DFT results

We ran DFT (LDA) on CsCl-type PdIn (-1% isotropic strain within the (111) plane) and found that its density of states within about 0.2 eV of the Fermi energy is 0.337 states/eV per atom, its ⟨v_F⟩ is 10.27 10⁵ m/s, its strain energy per atom is 2.111 meV per atom and its average in-plane normal stress (+ tensile, − compressive) is -2.438 GPa.
When Ti3Rh [Fm-3m, cubic] is calculated with HSEsol (remark: not the ground state), the density of states within about 0.2 eV of the Fermi energy is 0.351 states/eV per atom, the DOS spin polarization near E_F is -56.19 %, the VRH shear modulus G is 78.65 GPa, the Young's modulus (Voigt–Reuss–Hill average) is 203.5 GPa, the elastic stiffness c11 is 298.8 GPa and the elastic stiffness c12 is 97.47 GPa.